HSE06 hybrid DFT predicts that Ta substituting for Nb (site 1 of 3) in Nb3WSi2C6 (P3m1) (1 in 9) has a density of electronic states g(E) within roughly 0.4 eV on either side of the Fermi level of 0.312 states/eV per atom.
DFT-LDA predicts that TlGeF2Br (P21/m) has a calculated minimum vertical band gap of 2.619 eV.